## tetragonal LaCuZnSi2 [I-4m2, tetragonal]
r2SCAN results
magnitude of e²qQ/h at the Cu site: 10.4 MHz
highest Cu NQR frequency: 5.22 MHz
EFG Vzz (Zn): -2.83 ×10²¹ V/m²
EFG asymmetry parameter η at the Zn site: 0.00
magnitude of e²qQ/h at the Zn site: 8.36 MHz
highest Zn NQR frequency: 2.51 MHz

## monoclinic CsRbSnTeS2 [C2/m, monoclinic]
r2SCAN+rVV10 results
magnitude of e²qQ/h at the Rb site: 7.41 MHz
highest Rb NQR frequency: 3.96 MHz
EFG Vzz (Sn): -13.8 ×10²¹ V/m²
EFG asymmetry parameter η at the Sn site: 0.87
EFG Vzz (Te): 64.6 ×10²¹ V/m²
EFG asymmetry parameter η at the Te site: 0.03

## orthorhombic MgCoGa [Pmmm, orthorhombic]
r2SCAN results
magnitude of e²qQ/h at the Co site: 22.0 MHz
highest Co NQR frequency: 4.72 MHz
EFG Vzz (Ga): -12.7 ×10²¹ V/m²
EFG asymmetry parameter η at the Ga site: 0.97
magnitude of e²qQ/h at the Ga site: 52.5 MHz
highest Ga NQR frequency: 30.1 MHz

## monoclinic Cr(SO4)2Cl [C2/m, monoclinic]
r2SCAN+U+rVV10 results
magnitude of e²qQ/h at the S site: 7.02 MHz
highest S NQR frequency: 3.52 MHz
EFG Vzz (Cl): 42.3 ×10²¹ V/m²
EFG asymmetry parameter η at the Cl site: 0.48
magnitude of e²qQ/h at the Cl site: 83.6 MHz
highest Cl NQR frequency: 43.4 MHz

## hexagonal Ba3MgTiWO9 [P6_3mc, hexagonal]
r2SCAN results
magnitude of e²qQ/h at the Ti site: 15.4 MHz
highest Ti NQR frequency: 3.31 MHz
EFG Vzz (W): -0.30 ×10²¹ V/m²
EFG asymmetry parameter η at the W site: 0.00

## orthorhombic BaLaIn6 [Pmm2, orthorhombic]
r2SCAN results
magnitude of e²qQ/h at the La site: 12.5 MHz
highest La NQR frequency: 2.63 MHz

## hexagonal CaLaNi4Ge2 [P-6m2, hexagonal]
r2SCAN results
magnitude of e²qQ/h at the La site: 80.2 MHz
highest La NQR frequency: 17.2 MHz
EFG Vzz (Ge): 10.8 ×10²¹ V/m²
EFG asymmetry parameter η at the Ge site: 0.00
magnitude of e²qQ/h at the Ge site: 51.4 MHz
highest Ge NQR frequency: 8.57 MHz

## RbInHfCl6 [P-31c]
r2SCAN+rVV10 results
magnitude of e²qQ/h at the In site: 54.7 MHz
highest In NQR frequency: 9.11 MHz
EFG Vzz (Hf): 1.45 ×10²¹ V/m²
EFG asymmetry parameter η at the Hf site: 0.00
magnitude of e²qQ/h at the Hf site: 118 MHz
highest Hf NQR frequency: 25.4 MHz

## Sc2Hf3ZrN6 [C2/m]
r2SCAN results
magnitude of e²qQ/h at the Zr site: 1.28 MHz
highest Zr NQR frequency: 0.340 MHz

## orthorhombic ScNiP [Pnma, orthorhombic]
r2SCAN results
magnitude of e²qQ/h at the Ni site: 5.75 MHz
highest Ni NQR frequency: 2.94 MHz
EFG Vzz (P): 3.91 ×10²¹ V/m²
EFG asymmetry parameter η at the P site: 0.36

## trigonal NaInWF6 [P-31c, trigonal]
r2SCAN+U results
magnitude of e²qQ/h at the In site: 27.9 MHz
highest In NQR frequency: 4.66 MHz
EFG Vzz (W): 39.3 ×10²¹ V/m²
EFG asymmetry parameter η at the W site: 0.00
EFG Vzz (F): 8.04 ×10²¹ V/m²
EFG asymmetry parameter η at the F site: 0.40

## C7H7BrN2O [P-1]
r2SCAN+rVV10 results
magnitude of e²qQ/h at the Br site: 35.7 MHz
highest Br NQR frequency: 18.9 MHz

## trigonal Cs2HfF6 (caesium hexafluorohafnate) [P-3m1, trigonal]
r2SCAN results
magnitude of e²qQ/h at the Hf site: 769 MHz
highest Hf NQR frequency: 165 MHz
EFG Vzz (F): 2.66 ×10²¹ V/m²
EFG asymmetry parameter η at the F site: 0.24

## rhombohedral Sc(HCO2)3 (scandium triformate) [R-3c, rhombohedral]
r2SCAN+rVV10 results
magnitude of e²qQ/h at the H site: 0.178 MHz
highest H NQR frequency: 0.136 MHz
EFG Vzz (C): 4.54 ×10²¹ V/m²
EFG asymmetry parameter η at the C site: 0.66
EFG Vzz (O): -12.6 ×10²¹ V/m²
EFG asymmetry parameter η at the O site: 0.61

## InVSe3 [P21/m]
r2SCAN results
magnitude of e²qQ/h at the V site: 5.45 MHz
highest V NQR frequency: 1.17 MHz

## orthorhombic CuTiS3 [Pnma, orthorhombic]
r2SCAN results
magnitude of e²qQ/h at the Ti site: 11.3 MHz
highest Ti NQR frequency: 2.34 MHz

## NH4CoPO4·H2O [Pmn21]
r2SCAN+U+rVV10 results
magnitude of e²qQ/h at the Co site: 103 MHz
highest Co NQR frequency: 21.7 MHz
EFG Vzz (P): -1.68 ×10²¹ V/m²
EFG asymmetry parameter η at the P site: 0.83

## Sr3NiGe2O8 [P-3m1]
r2SCAN+U results
magnitude of e²qQ/h at the Ge site: 37.5 MHz
highest Ge NQR frequency: 6.25 MHz

## monoclinic La2RhAgGa [P2_1/m, monoclinic]
r2SCAN results
magnitude of e²qQ/h at the Ga site: 33.4 MHz
highest Ga NQR frequency: 17.6 MHz

## KGaAl2Br8 [R-3]
r2SCAN+rVV10 results
magnitude of e²qQ/h at the Ga site: 0.530 MHz
highest Ga NQR frequency: 0.265 MHz
EFG Vzz (Al): -0.27 ×10²¹ V/m²
EFG asymmetry parameter η at the Al site: 0.00
magnitude of e²qQ/h at the Al site: 0.948 MHz
highest Al NQR frequency: 0.284 MHz

## hexagonal BaCuZn [P-6m2, hexagonal]
r2SCAN results
magnitude of e²qQ/h at the Cu site: 23.1 MHz
highest Cu NQR frequency: 11.6 MHz
EFG Vzz (Zn): 6.16 ×10²¹ V/m²
EFG asymmetry parameter η at the Zn site: 0.00
magnitude of e²qQ/h at the Zn site: 18.2 MHz
highest Zn NQR frequency: 5.45 MHz

## rhombohedral ScTi2Cu6 [R-3m, rhombohedral]
r2SCAN results
magnitude of e²qQ/h at the Ti site: 14.9 MHz
highest Ti NQR frequency: 3.19 MHz
EFG Vzz (Cu): 4.30 ×10²¹ V/m²
EFG asymmetry parameter η at the Cu site: 0.40
magnitude of e²qQ/h at the Cu site: 22.9 MHz
highest Cu NQR frequency: 11.7 MHz

## hexagonal Th2CuSi3 [P-6m2, hexagonal]
r2SCAN results
magnitude of e²qQ/h at the Cu site: 23.1 MHz
highest Cu NQR frequency: 11.6 MHz

## schafarzikite-type MgSb2O4
r2SCAN results
magnitude of e²qQ/h at the Sb site: 508 MHz
highest Sb NQR frequency: 152 MHz

## monoclinic Ge2VI6 [C2/m, monoclinic]
r2SCAN+U+rVV10 results
magnitude of e²qQ/h at the V site: 0.439 MHz
highest V NQR frequency: 0.091 MHz

## tetragonal Ru2NiSi [P4/mmm, tetragonal]
r2SCAN results
magnitude of e²qQ/h at the Ni site: 0.674 MHz
highest Ni NQR frequency: 0.337 MHz
EFG Vzz (Si): 1.59 ×10²¹ V/m²
EFG asymmetry parameter η at the Si site: 0.00

## orthorhombic Ca2NiRhSb2 [Ibam, orthorhombic]
r2SCAN results
magnitude of e²qQ/h at the Sb site: 57.9 MHz
highest Sb NQR frequency: 16.9 MHz

## triclinic C22H34CoN2O20Zn [P-1, triclinic]
r2SCAN+U+rVV10 results
magnitude of e²qQ/h at the Zn site: 4.09 MHz
highest Zn NQR frequency: 1.09 MHz
EFG Vzz (Co): -10.4 ×10²¹ V/m²
EFG asymmetry parameter η at the Co site: 0.67
magnitude of e²qQ/h at the Co site: 106 MHz
highest Co NQR frequency: 21.6 MHz

## rhombohedral Na3NiRh3S8 [R-3m, rhombohedral]
r2SCAN results
magnitude of e²qQ/h at the Ni site: 3.32 MHz
highest Ni NQR frequency: 1.66 MHz
EFG Vzz (Rh): 3.32 ×10²¹ V/m²
EFG asymmetry parameter η at the Rh site: 0.81

## trigonal LiInPaCl6 [P-31c, trigonal]
r2SCAN+rVV10 results
magnitude of e²qQ/h at the In site: 16.6 MHz
highest In NQR frequency: 2.77 MHz
EFG Vzz (Cl): -3.04 ×10²¹ V/m²
EFG asymmetry parameter η at the Cl site: 0.97
magnitude of e²qQ/h at the Cl site: 6.01 MHz
highest Cl NQR frequency: 3.44 MHz

## hexagonal CaZn3Sb3 [P6_3/m, hexagonal]
r2SCAN+rVV10 results
magnitude of e²qQ/h at the Zn site: 3.11 MHz
highest Zn NQR frequency: 0.900 MHz
EFG Vzz (Sb): 5.05 ×10²¹ V/m²
EFG asymmetry parameter η at the Sb site: 0.60
magnitude of e²qQ/h at the Sb site: 66.3 MHz
highest Sb NQR frequency: 18.7 MHz

## tetragonal MgCoP [P4/nmm, tetragonal]
r2SCAN results
magnitude of e²qQ/h at the Co site: 9.10 MHz
highest Co NQR frequency: 1.95 MHz
EFG Vzz (P): -1.91 ×10²¹ V/m²
EFG asymmetry parameter η at the P site: 0.00